[PW6B95-D3(BJ)//ωB97X-D3(BJ)] the product complex of the gas-phase ligand exchange Co(tmeda)Cl2 + AlI3 → Co(tmeda)ClI + AlClI2, quartet; tmeda: tetramethylethylenediamine (remark: not checked against measurements): enthalpy at 298 K with respect to the infinitely separated reactants = -160.9 kJ/mol
[r2SCAN-D4//ωB97X-D3(BJ)] gas-phase Ta(CH₃O)₅ + SiH₄ silylation product complex before separation into Ta(CH₃O)₄(SiH₃) and CH₃OH, 2S+1 = 1 (remark: not checked against measurements): enthalpy at 298 K with respect to the infinitely separated reactants = 79.4 kJ/mol
[r2SCAN-D4//ωB97X-D3(BJ)] pre-abstraction complex for Zn(C₂H₅)₂ + O → Zn(C₂H₄)(C₂H₅) + OH (gas phase), triplet spin state (remark: not checked against measurements): enthalpy at 298 K with respect to the infinitely separated reactants = -154.9 kJ/mol
[PW6B95-D3(BJ)//ωB97X-D3(BJ)] reactant complex of the gas-phase abstraction Cu(dmap)2 + OH → Cu(CH3N(CH3)CH2C(CH3)O)(dmap) + H2O, singlet; dmap: 1-dimethylamino-2-propoxide (remark: not checked against measurements): enthalpy at 298 K with respect to the infinitely separated reactants = -94.7 kJ/mol
[PBE0-D3(BJ)//ωB97X-D3(BJ)] reactant complex of the gas-phase abstraction MoH2Cp2 + F → MoHCp2 + HF, multiplicity = 2 (remark: not checked against measurements): enthalpy at 298 K with respect to the infinitely separated reactants = -229.6 kJ/mol
[ωB97M-V//ωB97X-D3(BJ)] reactant adduct in the vapor-phase ligand-exchange step SiHCl(CH₃)₂ + BH₃ → SiH₂ClCH₃ + BH₂CH₃, 2S+1 = 1 (remark: not checked against measurements): enthalpy at 298 K with respect to the infinitely separated reactants = -60.2 kJ/mol
[PBE0-D3(BJ)//ωB97X-D3(BJ)] the reactant complex of the gas-phase protolysis RhF6 + (CH3)3CNH2 → Rh((CH3)3CNH)F5 + HF, quartet (remark: not checked against measurements): enthalpy at 298 K with respect to the infinitely separated reactants = -210.5 kJ/mol
[r2SCAN-D4//ωB97X-D3(BJ)] product complex of the gas-phase ligand exchange Rh(C2H4)2(acac) + GeH4 → RhH(C2H4)2 + GeH3OC(CH3)(CHC(CH3)(O)), singlet; acac: acetylacetonate (remark: not checked against measurements): enthalpy at 298 K with respect to the infinitely separated reactants = 81.5 kJ/mol
[r2SCAN-D4//ωB97X-D3(BJ)] the reactant complex of the gas-phase ligand exchange WH2Cp2 + Al(N(CH3)2)3 → WH(N(CH3)2)Cp2 + AlH(N(CH3)2)2, singlet (remark: not checked against measurements): enthalpy at 298 K with respect to the infinitely separated reactants = -50.3 kJ/mol
[r2SCAN-D4//ωB97X-D3(BJ)] the reactant complex of the gas-phase oxidative addition NbCp(CO)3 + H2O → NbHCp(OH)(CO)3, singlet (remark: not checked against measurements): enthalpy at 298 K with respect to the infinitely separated reactants = -85.1 kJ/mol
[PBE0-D3(BJ)//ωB97X-D3(BJ)] the product complex of the gas-phase ligand exchange CoCl2 + AlH(CH3)2 → CoHCl + Al(CH3)2Cl, quartet (remark: not checked against measurements): enthalpy at 298 K with respect to the infinitely separated reactants = -167.3 kJ/mol
[r2SCAN-D4//ωB97X-D3(BJ)] reactant complex of the gas-phase abstraction TiCpCl3 + GeH3 → TiCpCl2 + GeH3Cl, multiplicity = 2 (remark: not checked against measurements): enthalpy at 298 K with respect to the infinitely separated reactants = -5.0 kJ/mol
[ωB97M-V//ωB97X-D3(BJ)] reactant complex of the gas-phase oxygen transfer NbCp(CO)3 + N2O → NbOCp(CO)3 + N2, 2S+1 = 1 (remark: not checked against measurements): enthalpy at 298 K with respect to the infinitely separated reactants = -69.7 kJ/mol
[r2SCAN-D4//ωB97X-D3(BJ)] pre-reactive complex of the gas-phase protonolysis reaction Hf(N(CH₃)₂)4 + H₂O₂ -> Hf(N(CH₃)₂)3(OOH) + HN(CH₃)₂, 2S+1 = 1 (remark: not checked against measurements): enthalpy at 298 K with respect to the infinitely separated reactants = -55.3 kJ/mol
[PBE0-D3(BJ)//ωB97X-D3(BJ)] the reactant complex of the gas-phase ligand exchange Co(CH2CHCH2)(CO)3 + Al(CH3)3 → Co(CH3)(CO)3 + Al(CH2CHCH2)(CH3)2, singlet (remark: not checked against measurements): enthalpy at 298 K with respect to the infinitely separated reactants = -28.7 kJ/mol
[PW6B95-D3(BJ)//ωB97X-D3(BJ)] reactant adduct in the vapor-phase ligand-exchange step Ta(CH₃)₂Br₃ + Al(CH₃)₃ → Ta(CH₃)₃Br₂ + Al(CH₃)₂Br, 2S+1 = 1 (remark: not checked against measurements): enthalpy at 298 K with respect to the infinitely separated reactants = -33.0 kJ/mol
[PW6B95-D3(BJ)//ωB97X-D3(BJ)] the reactant complex of the gas-phase ligand exchange NbHF4 + BH3 → NbH2F3 + BH2F, singlet (remark: not checked against measurements): enthalpy at 298 K with respect to the infinitely separated reactants = -119.3 kJ/mol
[r2SCAN-D4//ωB97X-D3(BJ)] reactant complex of the gas-phase protolysis TaH2(CH3O)Cp2 + CH3OH → TaH(CH3O)2Cp2 + H2, 2S+1 = 1 (remark: not checked against measurements): enthalpy at 298 K with respect to the infinitely separated reactants = -44.1 kJ/mol
[r2SCAN-D4//ωB97X-D3(BJ)] product adduct of the vapor-phase abstraction step Al(C₂H₅)₃ + O → Al(CH₃CH)(C₂H₅)₂ + OH, triplet spin state (remark: not checked against measurements): enthalpy at 298 K with respect to the infinitely separated reactants = -332.4 kJ/mol
[ωB97M-V//ωB97X-D3(BJ)] product complex of the gas-phase reaction Hf(N(CH3)2)4 + C6H5OH → Hf(OC6H5)(N(CH3)2)3 + HN(CH3)2, singlet; second reactant: a molecular model of a phenolic hydroxyl; surface modeled: an oxidised carbon mask, or a resist (remark: not checked against measurements): enthalpy at 298 K with respect to the infinitely separated reactants = -157.8 kJ/mol
[PBE0-D3(BJ)//ωB97X-D3(BJ)] product complex of the gas-phase abstraction Cu(P(CH3)3)(acac) + O → Cu(CH3C(O)CHC(CH2)O)(P(CH3)3) + OH, triplet; acac: acetylacetonate (remark: not checked against measurements): enthalpy at 298 K with respect to the infinitely separated reactants = -235.0 kJ/mol
[ωB97M-V//ωB97X-D3(BJ)] entrance-channel complex of the gas-phase InCl₃ + CH₃CH₂OH → In(CH₃CH₂O)Cl₂ + HCl protolysis, 2S+1 = 1 (remark: not checked against measurements): enthalpy at 298 K with respect to the infinitely separated reactants = -99.6 kJ/mol
[ωB97M-V//ωB97X-D3(BJ)] entrance-channel complex of the gas-phase Mo(NH₂)₂Cl₃ + NH₃ → Mo(NH₂)₃Cl₂ + HCl protolysis, multiplicity = 2 (remark: not checked against measurements): enthalpy at 298 K with respect to the infinitely separated reactants = -90.8 kJ/mol
[ωB97M-V//ωB97X-D3(BJ)] post-reactive complex in the gas-phase reaction of WH₃(O)Cl with H₂ to give WH₄(O) and HCl, 2S+1 = 1 (remark: not checked against measurements): enthalpy at 298 K with respect to the infinitely separated reactants = 111.9 kJ/mol